DFT (PBE) run on Mn3Ni6InGa2 (P-3m1) finished: volume per atom = 12.8 Å^3/atom
DFT (r2SCAN) run on Fe2CoPt (Immm), (010) surface, 6.4 Å film (remark: doubtful: it includes the strain energy of another functional's geometry) finished: surface energy per unit area = 2.10 J/m2
PET-MAD-S 1.6+D3(BJ) (machine-learned potential) run on ordered Sb2S0.5SeTe1.5 (Cm) (remark: without LO-TO splitting) finished: highest phonon wavenumber at q = 0 (without LO–TO splitting) = 191 1/cm
DFT-LDA run on wurtzite MgTe(10-10), 15.8 Å thick finished: ionization potential = 6.01 eV
DFT (PBE) run on φ-AgIn2(101) (I4/mcm), 6.7 Å thick finished: average distance from each atom to its closest neighbor = 2.893 Å, slab thickness d between the centres of the outermost atoms = 5.239 Å, closest atom–atom distance = 2.851 Å
DFT (r2SCAN) run on AgCuAl, (100) film, thickness ≈ 8 Å, Ir substituted for the outermost Ag finished: DOS near EF (about ±0.2 eV) = 0.375 states/eV per atom
PBE+D3(BJ) run on Nb5S8 (C2/m) finished: DOS near EF (about ±0.4 eV) = 0.416 states/eV per atom
DFT (PBEsol) run on LiVF3 (R3c), Ti atom occupying a vanadium lattice site, 25% Ti-doped finished: net spin magnetic moment per cell = 11 μ_B, largest on-site spin moment = 2.708 μ_B